formula & system & theory & remark & result \\
\hline
a-SiO2 (4.1 OH nm⁻²) with adsorbed Mo(CO)5 formed from Mo(CO)6 by release of CO & reaction Mo(CO)5* + H2 → Mo(CO)5(H2) (which leaves the surface), 1.45 nm² surface unit cell & ωB97M-V//r2SCAN+rVV10 & not checked against measurements; one patch of a glass that a learned potential made; the slab has a lower form & activation barrier (from the adsorbed state) 0.41 eV; transition-state energy (relative to the separated reactants) 0.36 eV; reaction energy (from the separated reactants to the adsorbed products) -0.02 eV; reaction energy (from the separated reactants to the separated products) 0.79 eV; desorption energy of the gaseous product 0.81 eV \\
otherwise Cl-covered Si(001)-(2×1) with SB steps (rebonded) & reaction Cl* + H* → HCl(g) (recombinative desorption) at two neighbouring rebonded atoms at a step's foot (Si-Cl and Si-H), cell cross-section 4.73 nm² parallel to the surface & HSE06-D3(BJ)//r2SCAN+rVV10 with a CCSD(T) cluster correction & r2SCAN+rVV10 missed its lab check on barriers; the saddle may be that of another motion & activation barrier 3.00 eV; reverse barrier (from the adsorbed products) 0.05 eV \\